derived from r2SCAN and from harmonic phonons (PBEsol) run on UScB4 (P6/mmm) finished: harmonic volumetric specific heat at 298 K calculated with PBEsol = 2.53 MJ/(m³·K)
PET-OMAD, quasi-harmonic to first order (on a structure that the potential relaxed and DFT didn't) run on CaOsGeSi (Cmcm) finished: MLIP-predicted CLTE at T = 300 K, averaged over the three axes = 11.7 ×10⁻⁶ K⁻¹, average Grüneisen parameter at 300 K from a machine-learning potential = 1.59, αa(300 K) from a machine-learned interatomic potential = 19.4 ×10⁻⁶ K⁻¹, linear thermal expansion coefficient along the b axis at 300 K from a machine-learned potential = 16.5 ×10⁻⁶ K⁻¹, thermal expansion coefficient along the c axis at 300 K from a machine-learned potential = -0.8 ×10⁻⁶ K⁻¹
DFT (r2SCAN) run on VNiPt (Imm2) finished: atomic volume = 12.8 Å3/atom
DFT (r2SCAN) run on AlB (P6_3/mmc) finished: atomic volume = 10.5 Å3/atom